Simulation summary

compound  symmetry  theory  remark  result
MgCdZnO₃  No. 160  r²SCAN  doubtful  hole eff. mass (directional harmonic avg.) 0.828 m₀
CaZn₅Te₆  No. 156  EV93  -  hole eff. mass (directional harmonic avg.) 0.417 m₀
ZrPt₃S₃Se₅  No. 6  r²SCAN+D3(BJ)  -  hole eff. mass (directional harmonic avg.) 0.713 m₀
Mg₂Hg₄SeS₅  No. 8  rSCAN  -  hole eff. mass (directional harmonic avg.) 0.274 m₀
AuCuIn₂O₄  No. 187  r²SCAN  doubtful  hole eff. mass (directional harmonic avg.) 0.815 m₀
CsHg₂GaSe₄  No. 23  DFT-LDA  doubtful  hole eff. mass (directional harmonic avg.) 1.197 m₀
Zr2CN4  P-3m1  r²SCAN  -  hole eff. mass (directional harmonic avg.) 2.470 m₀
MgVI₄  No. 166  rVV10  doubtful  hole eff. mass (directional harmonic avg.) 4.200 m₀
BeHgZn₃S₅  No. 160  GGA-PBEsol  -  hole eff. mass (directional harmonic avg.) 0.512 m₀
Rb₂SCl₄IBr  No. 107  GGA-PBEsol  doubtful  hole eff. mass (directional harmonic avg.) 1.107 m₀
AgMg₂GaTe₄  No. 121  GGA-PBEsol  -  hole eff. mass (directional harmonic avg.) 0.293 m₀; G_H 13.75 GPa; isotropic Young's modulus in the Voigt–Reuss–Hill (VRH) scheme 37.15 GPa; single-crystal elastic constant C11 53.29 GPa; single-crystal elastic constant C12 36.43 GPa
Cs₂MgPbCl₆  No. 225  PBEsol+D3(BJ)  -  hole eff. mass (directional harmonic avg.) 1.540 m₀
AuPO₄ (gold(III) phosphate)  No. 82  mBJ  doubtful  hole eff. mass (directional harmonic avg.) 3.923 m₀
GaAl₂P₂As  No. 119  LDA (VWN)  -  hole eff. mass (directional harmonic avg.) 0.250 m₀
GaAl₂B₂As₅  No. 160  r²SCAN+D3(BJ)-ATM+SOC  -  hole eff. mass (directional harmonic avg.) 0.185 m₀
Au₂Ga₂Se₃Te  No. 5  EV93  -  hole eff. mass (directional harmonic avg.) 0.218 m₀
La₂LuAlO₆  No. 14  WC  -  hole eff. mass (directional harmonic avg.) 1.397 m₀
ordered Cs₀.₇₅Rb₁.₂₅S  No. 6  GGA-PBEsol  doubtful  hole eff. mass (directional harmonic avg.) 2.482 m₀
Ag₂Zn₂AlGaTe₆  No. 1  r²SCAN  doubtful  hole eff. mass (directional harmonic avg.) 0.632 m₀
Sc₃Al₂GaN₆  No. 156  rev-vdW-DF2  -  hole eff. mass (directional harmonic avg.) 3.876 m₀
Ba₂Cu₂STeSe  No. 8  HLE17  doubtful  hole eff. mass (directional harmonic avg.) 0.705 m₀
K₂CdPbO₄  No. 10  r²SCAN  -  hole eff. mass (directional harmonic avg.) 1.431 m₀
LiTaOsSi  No. 216  MS2  -  hole eff. mass (directional harmonic avg.) 0.500 m₀
Ga₂Al₂As₂PSb  No. 3  vdW-DF3-opt2  -  hole eff. mass (directional harmonic avg.) 0.143 m₀; ΔE_mix vs. Cmm2 Ga₂Al₂As₃Sb and Cmm2 Ga₂Al₂P₃Sb 2.538 meV/atom